- vanadium digermanide (space group I4/mmm): r2SCAN density 7.50 g/cm³, energy above competing phases 144 meV/atom, cohesive energy 4.22 eV/atom, states at Fermi level 0.40 per eV per atom
- Pt7NbB (space group P4/mcc): r²SCAN+rVV10 density 18.26 g/cm³, energy above competing phases 188 meV/atom, cohesive energy 6.48 eV/atom, states at Fermi level 0.64 per eV per atom
- IrSrF6 (space group R-3): r²SCAN+rVV10 density 5.43 g/cm³, energy above competing phases 58 meV/atom, cohesive energy 4.52 eV/atom
- Sc6NaN2 (space group P3): r2SCAN density 2.88 g/cm³, energy above competing phases 74 meV/atom, cohesive energy 4.77 eV/atom, states at Fermi level 0.53 per eV per atom
- lanthanum (space group P63/mmc): r²SCAN+rVV10 density 6.14 g/cm³, cohesive energy 4.25 eV/atom, states at Fermi level 1.03 per eV per atom; vs measured: La (hexagonal, P63/mmc): cohesive energy = 4.47 eV per atom; La (α, P63/mmc): density = 6.19 g/cm³
- Mo6Se7 (space group R3): r2SCAN density 6.28 g/cm³, energy above competing phases 154 meV/atom, cohesive energy 4.41 eV/atom, states at Fermi level 0.77 per eV per atom
- Ta2Sc7RbB16O2 (space group P-6m2): r²SCAN+rVV10 density 5.56 g/cm³, energy above competing phases 54 meV/atom, cohesive energy 6.69 eV/atom, states at Fermi level 0.15 per eV per atom
- Y2ZrO5 (space group Cmcm): r2SCAN density 4.63 g/cm³, energy above competing phases 49 meV/atom, cohesive energy 7.30 eV/atom